Calculated properties

optPBE-vdW run on monoclinic Hf₂Zr₂SeS₄Te₃ (space group Pm, No. 6) (remark: doubtful: the cell and its end members may not have kept one structure) finished: E_mix (ref. Hf₂Zr₂S₅Te₃ and Hf₂Zr₂Se₅Te₃, both Pm) = -0.038 meV/atom
optPBE-vdW run on monoclinic Hf₂Zr₂Se₄STe₃ (space group Pm, No. 6) (remark: doubtful: the cell and its end members may not have kept one structure) finished: E_mix (ref. Hf₂Zr₂S₅Te₃ and Hf₂Zr₂Se₅Te₃, both Pm) = 0.844 meV/atom